First-principles data

DFT-LDA run on Ruddlesden-Popper form of Ba2TiO4, no external stress (remark: not checked against measurements) finished: energy relative to 1 perovskite BaTiO3 + 1 rock-salt BaO = -357.1 meV per formula unit